DFT results

tetragonal chromium titanium tantalum oxide (CrTiTaO6) (P42nm, No. 102) by r²SCAN -> largest atomic moment 2.39 μB, magnetisation 0.00 T, lead of parallel spins over the best other order -5 meV per magnetic atom
SeO2 (P42/mbc) by r²SCAN -> electronic permittivity by r2SCAN 3.92
monoclinic potassium gallium aluminum selenide (K2GaAlSe4) (C2/c, No. 15), gap: HSE06, wavelength: 193, period: 100, width: 30, height: 150 by an index that was given by hand (remark: with an index that was given by hand) -> wire-grid extinction ratio at 193 nm 59.5 dB, wire-grid transmittance at 193 nm 28 %, film's refractive index n at 193 nm 2.21, film's extinction coefficient k at 193 nm 1.18
Ir4Bi3Sb2S3 (R3) by r²SCAN+rVV10 -> bulk modulus 141 GPa
Ir2GaAl (Fm-3m) by r²SCAN -> density 14.67 g/cm³, energy above competing phases 16 meV/atom, cohesive energy 5.89 eV/atom, states at Fermi level 0.24 per eV per atom
monoclinic gold tin sulfide (Au2SnS2) (P21/c, No. 14) by HSE06 -> calculated band gap 1.31 eV
monoclinic CaLaO(O2)F (Cm, No. 8) by HSE06 -> calculated band gap 5.22 eV
orthorhombic ZrO(SeO3) (Pnma, No. 62) by r²SCAN+D4 (remark: without LO-TO splitting) -> top optical phonon 963 cm⁻¹
trigonal barium zincate (P3121, No. 152) by r²SCAN -> net moment 0.00 μB per atom
trigonal nickel beryllium silicide (Ni4Be5Si2) (P-3m1, No. 164), (0001)-oriented surface, no spin by GGA-PBEsol -> surface energy 1.82 J/m²
trigonal LiGaGe2Si5As2 (P3m1, No. 156) by r²SCAN+rVV10 (remark: without scattering by electrons) -> lattice thermal conductivity along a at 300 K by the Boltzmann equation in r2SCAN 20.81 W/(m K), lattice thermal conductivity along b at 300 K by the Boltzmann equation in r2SCAN 20.81 W/(m K), lattice thermal conductivity along c at 300 K by the Boltzmann equation in r2SCAN 2.18 W/(m K), mean lattice thermal conductivity with one isotope of each element at 300 K by the Boltzmann equation in r2SCAN 15.41 W/(m K), lattice thermal conductivity in its best direction at 300 K by the Boltzmann equation in r2SCAN 20.81 W/(m K)
orthorhombic magnesium rhodium iridium sulfide (MgRhIrS4) (Imma, No. 74), temperature: 300 by HSE06 -> lattice thermal conductivity along c at 300 K by the Boltzmann equation in HSE06 29.05 W/(m K)
rhombohedral CdGa4As4S (R3m, No. 160) by r²SCAN -> density 5.17 g/cm³, energy above competing phases 7 meV/atom, cohesive energy 3.20 eV/atom
triclinic bismuth indium tantalum oxide (Bi3InTa4O16) (P1, No. 1) by HSE06 -> calculated band gap 4.17 eV
monoclinic PbLa3Pd3AuO10 (Pm, No. 6) by r²SCAN -> net moment 0.00 μB per atom
tetragonal scandium titanium nitride (ScTiN2) (I41/amd, No. 141), spin-orbit: if heavy by phonons alone in r²SCAN, at 300 K -> phonon-limited resistivity at 300 K in r2SCAN, with any correction for spin-orbit coupling 23.21 μΩ cm, mean free path of electrons at 300 K in r2SCAN, with any correction for spin-orbit coupling 4.8 nm
tetragonal MgGa2GeN4 (I-42m, No. 121), temperature: 300 by Boltzmann equation in PET-MAD, on a structure that the potential relaxed and DFT didn't -> mean lattice thermal conductivity at 300 K by the Boltzmann equation in a learned potential 86.64 W/(m K), lattice thermal conductivity in its best direction at 300 K by the Boltzmann equation in a learned potential 87.24 W/(m K), lattice thermal conductivity in its worst direction at 300 K by the Boltzmann equation in a learned potential 85.45 W/(m K), ratio of the best direction's lattice thermal conductivity to the worst's at 300 K by the Boltzmann equation in a learned potential 1.02, mean lattice thermal conductivity with one isotope of each element at 300 K by the Boltzmann equation in a learned potential 94.41 W/(m K), mean width of the phonons, as a share of their frequency, at 300 K by the Boltzmann equation in a learned potential 0.39 %
BeAl4S7 (C2), temperature: 300 by Boltzmann equation in the hybrid HSE06 -> mean lattice thermal conductivity in HSE06 at 300 K 16.1 W/(m K), lattice thermal conductivity in its worst direction at 300 K by the Boltzmann equation in HSE06 14.56 W/(m K), ratio of the best direction's lattice thermal conductivity to the worst's at 300 K by the Boltzmann equation in HSE06 1.19, mean width of the phonons, as a share of their frequency, at 300 K by the Boltzmann equation in HSE06 0.63 %, share of the lattice thermal conductivity that is tunnelling between modes at 300 K by the Boltzmann equation in HSE06 0.78 %
tetragonal bismuth oxytelluride (I4/mmm, No. 139) by r²SCAN+rVV10 -> calculated band gap 0.16 eV
hexagonal lanthanum thorium silicide (La3ThSi8) (P6/mmm, No. 191) by r²SCAN -> shear modulus 30 GPa, Young's modulus 82 GPa
Be2SiO4 (R-3), temperature: 300 by Boltzmann equation in r²SCAN -> mean lattice thermal conductivity in r2SCAN at 300 K 60.6 W/(m K), lattice thermal conductivity in its worst direction at 300 K by the Boltzmann equation in r2SCAN 50.35 W/(m K), ratio of the best direction's lattice thermal conductivity to the worst's at 300 K by the Boltzmann equation in r2SCAN 1.61, mean width of the phonons, as a share of their frequency, at 300 K by the Boltzmann equation in r2SCAN 0.31 %, share of the lattice thermal conductivity that is tunnelling between modes at 300 K by the Boltzmann equation in r2SCAN 1.41 %
tetragonal barium lanthanum palladium oxide (BaLaPd2O4) (P4/mmm, No. 123) by r²SCAN -> density 7.55 g/cm³, energy above competing phases 105 meV/atom, cohesive energy 5.26 eV/atom, states at Fermi level 0.20 per eV per atom
Cd2OTe (I-42d) by HSE06 -> energy of formation -0.70 eV per atom
rhombohedral silicon diiodide (R-3m, No. 166) by r²SCAN -> electronic permittivity by r2SCAN 7.70
orthorhombic calcium scandium indium oxide (CaScInO4) (Pnma, No. 62) by HSE06 -> net moment 0.00 μB per atom
monoclinic potassium copper indium selenide (K4CuIn5Se10) (Cc, No. 9) by a switching path (energies and Berry phases in r²SCAN+rVV10) -> ideal switching field 22.8 MV/cm
orthorhombic magnesium tin oxide (MgSn2O5) (Cmcm, No. 63), wavelength: 266, thickness: 1000, diameter: 30, bias: 2, gap: HSE06, bands: semilocal by HSE06, with r²SCAN's spin-orbit correction -> calculated band gap in the photodiode 3.68 eV
ZnIn2SeS3 (P2/m) by r²SCAN+rVV10 -> volume 23.8 Å³ per atom
orthorhombic zinc titanium tin nitride (Zn2TiSnN4) (Pmn21, No. 31), (010)-oriented surface by r²SCAN -> surface energy 1.00 J/m²
tetragonal intermetallic Ti6Os5Cd (P4/mmm, No. 123) by r²SCAN (remark: the magnetic order is undecided) -> largest atomic moment 0.28 μB, magnetisation 0.00 T, size of the spin polarisation at Fermi level 0.00 %, lead of parallel spins over the best other order -2 meV per magnetic atom
LiCu2PSe4 (I-42m) by r²SCAN -> net moment 0.00 μB per atom
rhombohedral BiSb3Te6 (R-3m, No. 166), temperature: 600, bands: hse06 by Boltzmann transport at a constant relaxation time (r²SCAN's bands fitted to HSE06's, with spin-orbit coupling) -> Seebeck coefficient without doping at 600 K 102 μV/K